First-principles data

r²SCAN+rVV10 run on amorphous SiO2 with 4.1 OH per nm², trichloro(cyclopentadienyl)hafnium adsorbed on a full inhibitor layer of (dimethylamino)trimethylsilane (bound by SiMe3(NMe2) + H* → SiC3H9* + C2H7N; 2.8 per nm²), less one molecule per cell,, 1.45 nm² cell (remark: one patch of a glass that a learned potential made; the slab has a lower form) finished: minimum interatomic distance between Cl of the adsorbed molecule and Si of the substrate surface = 3.58 angstrom, z-position of the precursor Hf relative to the top heavy atom of the undisturbed layer = 0.9 angstrom, net molecular charge in the adsorbed state (Bader partitioning) = 0.01 e